| formula | space group | system | theory | remark | result | observed |
|---|---|---|---|---|---|---|
| lead monoselenide | Cmcm, no. 63 | 2D form, 1-layer-thick film | HSE06@PBE | - | theoretical minimum direct energy gap 1.704 eV | bulk PbSe (rocksalt, Fm-3m): smallest direct gap 0.29 eV (300 K, direct) |
| cubic titanium disulphide(001) surface | - | film thickness 12.0 Å | LDA | doubtful: it includes the strain energy of another functional's geometry | E$_{surf}$ 0.6 J/m² | - |
| Ti$_{2}$HgSn | - | film with its surfaces parallel to the (110) planes, ~7 Å slab cut parallel to {101} of the tetragonal parent structure, with Pb occupying the outermost Hg sites | PBEsol | - | density of states within about 0.2 eV of the Fermi energy 0.930 states/eV per atom | - |
| ordered Mg$_{0.5}$Zn$_{0.5}$O | R-3m, no. 166 | - | PBE | - | enthalpy of formation -2.0 eV/atom | - |
| Mg2GeSiN4 | Pc | - | PET-MAD-S 1.6+D3(BJ) (machine-learned potential) | - | polycrystalline shear modulus in the Voigt-Reuss-Hill approximation 100.9 GPa; polycrystalline Young's modulus (Hill) 252.3 GPa | - |
| FeI2 | P-3m1 | Ga substituting for Fe, 1 in 8 | rev-vdW-DF2 | - | substitutional energy -0.9 eV | - |
| In$_{6}$TeSe$_{2}$S$_{3}$ | Cm, no. 8 | 2D form, 1-layer-thick film | PBE+D3(BJ) | - | theoretical energy band gap 1.6 eV | - |
| CaFeOS | P6$_{3}$mc, no. 186 | - | PBEsol | not the ground state | density of states within about 0.4 eV of the Fermi energy 0.606 states/eV per atom; spin polarisation in the vicinity of the Fermi level -75.85 %; maximum local spin moment 2.895 μB | - |
| Cs$_{2}$AlGaS$_{4}$ | C2, no. 5 | - | SCAN | doubtful: it includes the strain energy of another functional's geometry | enthalpy of formation -1.4 eV/atom | - |
| TiSn3S4Te4 | R3m | - | r²SCAN | doubtful: it includes the strain energy of another functional's geometry | enthalpy of formation -0.5 eV/atom | - |
| HfSn2 | P6222 | (0001) surface, 12.8 Å film | PBE | - | average distance from each atom to its closest neighbor 2.978 angstrom; distance between the top and bottom atomic planes of the slab 10.56 angstrom; minimum distance between any two atoms 2.899 angstrom | - |
| HfSn$_{2}$S$_{5}$Se | Cm, no. 8 | 2D form, number of layers: 2 | rev-vdW-DF2 | doubtful | ionization energy 6.4 eV | - |
| LiSrN | P4$_{2}$/mmc, no. 131 | - | PBE | - | second-order elastic constant C$_{44}$ 23.62 GPa; Poisson's ratio ν$_{H}$ in the Hill approximation 0.278; speed of sound (longitudinal, polycrystalline) 5.277 km s⁻¹; polycrystalline transverse sound velocity 2.924 km s⁻¹; θ$_{D}$ from the mean sound velocity 368.6 K | - |
| Ga$_{4}$Al$_{4}$P$_{7}$As | P3m1, no. 156 | - | LDA | doubtful: it includes the strain energy of another functional's geometry | enthalpy of formation -0.5 eV/atom | - |
| TaTiSi2 | - | (010) film, about 10 Å thick (on the ordered crystal's own axes), with Hf for the outermost Ta | HSE06 | doubtful: this k-mesh is coarse for a metal | work function φ 3.9 eV | - |
| 2H-stannic sulfide | - | - | GLLB-SC | - | theoretical energy band gap 2.3 eV | band gap 2.22 eV (single crystal, n-type, grown by chlorine vapor transport) |